Simulation summary

Within r2SCAN with half a core hole, an O atom (neighbours Ga at 1.84 Å (which has 4 O), Zn at 1.88 Å (3 O), Ga at 1.98 Å (3 O); 3.1 Å from the defect) at an O vacancy (charge 0; the missing O was bonded to 1 Ga and 2 Zn; nearest metals Ga at 1.5 Å, Zn at 1.7 Å, Zn at 2.8 Å, In at 3.1 Å and Ga at 3.6 Å) in amorphous InGaZnO4 with a low mass density of 4.75 g cm⁻³ (1 eV broadening, energy scale calibrated to ZnO's measured peak) (remark: not checked against measurements; a learned potential made the glass) is found to have a X-ray absorption cross-section σ at O K-edge peak 1 of 2 of 1.27 Mb and a maximum cross-section σ_max of O K-edge absorption peak 2 of 2 of 1.16 Mb.